Computed values

LDA predicts that the (101) surface plane of Lu1 Pb2 [I4/mmm] (slab thickness = 14.5 Å) has a work function Φ of 4.1 eV.
PET-MAD-S 1.6+D3(BJ) (machine-learned potential) predicts that a sheet of Hf1 S1 Se3 Zr1 [Cm] (2-layer stack) has a cleavage energy E_cl of 0.3 J/m^2.
r2SCAN predicts that Sn substituting for In in TiAgZnIn [P4mm] (1 in 8) has a unit-cell parameter a of 2.997 angstrom, a lattice parameter c of 7.736 angstrom, a doped-site bond distance d_avg, averaged over the 12 nearest neighbours of 3.017 angstrom and a relative variation of the volume per atom of 0.221 %.
HSE06 gives Cl at the Br position (Cl_Br) (site 1 of 2) in Br6 Cs1 In2 Y1 [R3] (1 of 18 replaced) a theoretical largest eigenvalue gap in the neighborhood of the Fermi level of 3.576 eV and a theoretical energy of the lowest unoccupied state relative to the highest occupied state of 3.576 eV.
r2SCAN gives the (010) surface plane of Hf1 Si1 Ti1 [Pnma] (slab thickness = 7.3 Å) a work function Φ of 3.8 eV.
PET-MAD-S 1.6 (machine-learned potential) predicts that Ge2 Ta2 Ti1 [P4/mbm] has a bulk modulus of 157 GPa.
PBEsol predicts that In1 Pd4 Pt2 [C2/m] has a ΔH_f of -0.3 eV per atom.
r2SCAN predicts that a neutral Au-site vacancy (V_Au) (site 2 of 2) in Ag1 Au6 Sr2 Zn1 [C2/m] (30-atom supercell, elemental reference states) has a defect formation enthalpy ΔH_f of 1.0 eV.
r2SCAN gives a neutral Ir-site vacancy (V_Ir) in Al3 Ir2 [P-3m1] (Al-rich limit, 45-atom supercell) a defect formation enthalpy ΔH_f of -0.6 eV.
MS0 gives Si at the Al position (Si_Al) in Ag1 Al4 [C2/m] (1 of 24 replaced) a D(E) averaged from about 0.4 eV below to about 0.4 eV above E_F of 0.359 states/eV per atom.
HSE06 gives Cd at the In position (Cd_In) in Al5 Ga2 In1 N8 [P3m1] (1 of 4 replaced) a theoretical largest eigenvalue gap in the neighborhood of the Fermi level of 2.400 eV and a theoretical energy of the lowest unoccupied state relative to the highest occupied state of 0.000 eV.
HISS predicts that HfSn3S7Te [P3m1] has a D(E) averaged from about 0.4 eV below to about 0.4 eV above E_F of 0.081 states/eV per atom.
HSE12s predicts that the (10-11) surface of NaMnCl3 [R-3] (16.2 Å film) has a theoretical energy gap of 5.2 eV.
PBEsol predicts that Be1 Cd2 Mg1 Te4 [Cm] has a CBM effective mass of 0.12 mₑ.
r2SCAN+rVV10 predicts that the (100) surface of V3Ru4Ni [I4/mmm] (4.2 Å film) has a work function Φ of 4.9 eV.
r2SCAN predicts that Re at the Mn position (Re_Mn) in Br2 Cl4 K2 Mn1 [I4/mmm] (1 of 4 replaced) has a unit-cell parameter a of 7.012 angstrom, a lattice parameter c of 10.04 angstrom, a doped-site bond distance d_avg, averaged over the 6 nearest neighbours of 2.414 angstrom and a relative variation of the volume per atom of 1.264 %.